{"compound": "NiPNO₅", "space_group": "Pmn2₁, no. 31", "method": "r²SCAN+U+rVV10", "maximum phonon wavenumber [1/cm]": 2046, "highest zone-center longitudinal optical phonon frequency [1/cm]": 2046}
{"compound": "Sr3Mg3In8", "space_group": "Immm", "method": "r²SCAN", "ΔSC [meV]": 0.018, "London length λL [nm]": 64, "coherence length ξ [nm]": 5400, "γ (with electron-phonon mass enhancement) [mJ/(K² mol of formula units)]": 15, "spin-summed density of states at the Fermi energy [per eV per atom]": 0.33, "Drude plasma frequency [eV]": 3.6}